First-principles data

ordered Mg0.5Zn0.5S0.75Te0.25 in Amm2 (under uniaxial strain of -1.2% in the [010] direction) was studied in PBE0+SOC, where its average volume per atom equals 23 Å³ per atom. Within r2SCAN, Na3H2At in I4/mmm (+2% biaxial strain in (001), no Poisson relaxation) is found to have an εs of 11. Within PBEsol+DMFT, HfTi2Os3Al6 in Imm2 is found to have a largest local d moment surviving at long times in the paramagnet of 0.054 μ_B and a largest instantaneous d-shell moment m_inst of 1.597 μ_B. ordered In0.4Ga0.4Al0.2N in R3m was studied in HSE06, where its average electron effective mass equals 0.16 mₑ. Within PBEsol, LiTiRhSn in F-43m (remark: without LO-TO splitting) is found to have a highest phonon wavenumber at q = 0 (without LO–TO splitting) of 416 cm-1. ZrTiSi in I4/mmm ((001) in-plane biaxial strain of +2.4%) was studied in r2SCAN, where its unit cell dimension a equals 3.869 Å, its c lattice constant equals 14.57 Å, its density equals 5.091 g/cm^3, its average distance from each atom to its closest neighbor equals 2.743 Å, its shortest Zr–X distance (X in the first shell) equals 2.816 Å and its longest Zr–X distance (X = first-shell neighbor) equals 2.819 Å. Within rigid-ion Morse (force field), ilmenite-type zinc tin trioxide in R-3 (under uniaxial strain of +3.6% in the [0001] direction) is found to have a lowest optical-branch frequency at the BZ center (negative for an imaginary mode) of 113.2 cm-1. Ni2CuAl in Fm-3m was studied in PBEsol, where its theoretical band gap equals 0.0 eV.